First-principles data

Formula, Method, Remark, Segregation energy relative to the most stable site in bulk Rh (negative = favourable) [eV]
Mg diffusion along the Σ9 (221)[1-10] STGB in fcc Rh, DFT-PBEsol, the same calculation in r2SCAN missed its lab check, -0.17